With HSE06 hybrid DFT, we obtain for ordered CsK1.5Na0.5H2F in #5 a calculated band gap Eg of 4.2 eV. Calculations on ZrTeHBr in #160 (in the ZrTeHI lattice) with SevenNet-0+D3(BJ) (machine-learned potential) yield a lowest zone-centre optic mode frequency (negative when imaginary) of 61.65 cm-1. Calculations on KSnAs in #156 with r2SCAN meta-GGA yield a lowest zone-centre optic mode frequency (negative when imaginary) of 90.26 cm-1, an isotropic average of the lattice thermal conductivity tensor at 300 K of 3.252 W/m-K, a κL (⊥ c, 300 K) of 3.897 W/m-K, a c-axis component of the lattice thermal conductivity tensor at 300 K of 1.961 W/m-K and an average lattice thermal conductivity of the isotopically pure crystal at 300 K of 3.300 W/m-K. With r2SCAN meta-GGA, we obtain for Na2PbSnCl6 in R3 an effective mass of electrons of 1.13 m0.